Calculated properties

crystal; space group; system; theory; remark; result
α-Al2O3; R-3c; C on Al's site next to F on O's site, charge +1, spin 1/2, about C1 symmetry, nucleus: O with 1 C at 1.39 Å and 3 Al at 1.97 to 2.19 Å, 1.39 Å from the atom with the most spin; r2SCAN on HSE06 geometries; -; "¹⁷O quadrupolar coupling constant CQ -8.99 MHz; atomic spin population (Voronoi partitioning) 0.065 electrons"
Si(100)-(2×1) surface with every surface dimer terminated by one H per atom; -; etch step (*Si)2(*SiH)Si(OH) + OH(g) → Si-O-Si, with the radical bridging the two atoms whose bond has parted (OH• breaking the Si-Si back bond), A = 1.18 nm² per surface cell; rev-vdW-DF2//r2SCAN+rVV10; "not checked against measurements; the product isn't quite the equation's"; reaction energy from the separated reactants to the product, at the best site found -2.61 eV